BaAu(HF2)F4 (space group P-1); r2SCAN meta-GGA; H NQCC (absolute value) 0.046 MHz; highest ν_NQR(H) 0.035 MHz
ScCo2RhB (space group P4/mmm); r2SCAN meta-GGA; Co NQCC (absolute value) 72.2 MHz; highest ν_NQR(Co) 15.5 MHz; Vzz(Rh) -7.31 ×10²¹ V/m²; (Vxx − Vyy)/Vzz at the Rh site 0.00; Vzz(B) 0.09 ×10²¹ V/m²; (Vxx − Vyy)/Vzz at the B site 0.00
Na2MnZr2S6 (space group C2/m); r2SCAN meta-GGA; Mn NQCC (absolute value) 11.8 MHz; highest ν_NQR(Mn) 3.31 MHz; Vzz(Zr) 0.35 ×10²¹ V/m²; (Vxx − Vyy)/Vzz at the Zr site 0.56; Zr NQCC (absolute value) 1.48 MHz; highest ν_NQR(Zr) 0.421 MHz
Hf8Sb2As (space group C2/m); r2SCAN meta-GGA; As NQCC (absolute value) 20.8 MHz; highest ν_NQR(As) 10.5 MHz
AcFeTh2N5 (space group I4/mcm); r2SCAN meta-GGA; Th NQCC (absolute value) 2235 MHz; highest ν_NQR(Th) 646 MHz
BiNiSe (space group P213); r2SCAN meta-GGA; Ni NQCC (absolute value) 0.892 MHz; highest ν_NQR(Ni) 0.446 MHz; Vzz(Se) 2.45 ×10²¹ V/m²; (Vxx − Vyy)/Vzz at the Se site 0.00
NiSb2F8 (space group C2/c); r²SCAN+U; Sb NQCC (absolute value) 478 MHz; highest ν_NQR(Sb) 143 MHz
ScZrSnC (space group P-3m1); r2SCAN meta-GGA; Zr NQCC (absolute value) 11.8 MHz; highest ν_NQR(Zr) 3.55 MHz; Vzz(Sn) -34.0 ×10²¹ V/m²; (Vxx − Vyy)/Vzz at the Sn site 0.00
LaTc4Ge2 (space group Cmmm); r2SCAN meta-GGA; Ge NQCC (absolute value) 34.8 MHz; highest ν_NQR(Ge) 5.79 MHz
LaCuAl4 (space group Cmcm); r2SCAN meta-GGA; Cu NQCC (absolute value) 4.86 MHz; highest ν_NQR(Cu) 2.51 MHz
Ti2Fe5AlB2 (space group P4/mbm); r2SCAN meta-GGA; Al NQCC (absolute value) 0.213 MHz; highest ν_NQR(Al) 0.064 MHz; Vzz(B) -0.32 ×10²¹ V/m²; (Vxx − Vyy)/Vzz at the B site 0.54; B NQCC (absolute value) 0.310 MHz; highest ν_NQR(B) 0.162 MHz
BaCeAlS4 (space group P2_1/m); r²SCAN+rVV10; Al NQCC (absolute value) 2.16 MHz; highest ν_NQR(Al) 0.612 MHz
Mg2MnSbO6 (space group P2_1/m); r²SCAN+U; Sb NQCC (absolute value) 205 MHz; highest ν_NQR(Sb) 57.7 MHz
Hf2Mo3Si (space group P63/mmc); r2SCAN meta-GGA; Mo NQCC (absolute value) 3.09 MHz; highest ν_NQR(Mo) 0.830 MHz; Vzz(Si) -3.51 ×10²¹ V/m²; (Vxx − Vyy)/Vzz at the Si site 0.00
C11H23Cl2NSi2Ti (space group P-1); r²SCAN+rVV10; Ti NQCC (absolute value) 30.3 MHz; highest ν_NQR(Ti) 6.23 MHz
CaAu8Al4 (space group I4/mmm); r2SCAN meta-GGA; Al NQCC (absolute value) 4.01 MHz; highest ν_NQR(Al) 1.16 MHz
Th3Ni2B2C3 (space group I4/mmm); r2SCAN meta-GGA; B NQCC (absolute value) 1.37 MHz; highest ν_NQR(B) 0.684 MHz
CsTbZnSe3 (space group Cmcm); r²SCAN+rVV10; Zn NQCC (absolute value) 11.3 MHz; highest ν_NQR(Zn) 3.38 MHz
Ca2InGe2 (space group P4/mbm); r2SCAN meta-GGA; In NQCC (absolute value) 108 MHz; highest ν_NQR(In) 18.1 MHz; Vzz(Ge) -14.6 ×10²¹ V/m²; (Vxx − Vyy)/Vzz at the Ge site 0.18; Ge NQCC (absolute value) 69.0 MHz; highest ν_NQR(Ge) 11.5 MHz
KSrCrBr6 (space group P-31c); r²SCAN+U+rVV10; Sr NQCC (absolute value) 26.8 MHz; highest ν_NQR(Sr) 4.46 MHz; Vzz(Cr) -0.185 ×10²¹ V/m²; (Vxx − Vyy)/Vzz at the Cr site 0.00; Cr NQCC (absolute value) 0.670 MHz; highest ν_NQR(Cr) 0.335 MHz
Ba2MgPd2Al (space group Ibam); r²SCAN+rVV10; Mg NQCC (absolute value) 1.77 MHz; highest ν_NQR(Mg) 0.530 MHz; Vzz(Pd) 3.34 ×10²¹ V/m²; (Vxx − Vyy)/Vzz at the Pd site 0.63; Pd NQCC (absolute value) 53.4 MHz; highest ν_NQR(Pd) 15.0 MHz
SrCuScSeS2 (space group Cmcm); r2SCAN meta-GGA; Cu NQCC (absolute value) 10.4 MHz; highest ν_NQR(Cu) 5.54 MHz; Vzz(Sc) 0.98 ×10²¹ V/m²; (Vxx − Vyy)/Vzz at the Sc site 0.56; Sc NQCC (absolute value) 5.19 MHz; highest ν_NQR(Sc) 1.08 MHz
Sc2HfCo3 (space group P4/mmm); r2SCAN meta-GGA; Hf NQCC (absolute value) 318 MHz; highest ν_NQR(Hf) 68.1 MHz
ScHf2P2 (space group P4/mbm); r2SCAN meta-GGA; Hf NQCC (absolute value) 1031 MHz; highest ν_NQR(Hf) 221 MHz; Vzz(P) 1.48 ×10²¹ V/m²; (Vxx − Vyy)/Vzz at the P site 0.39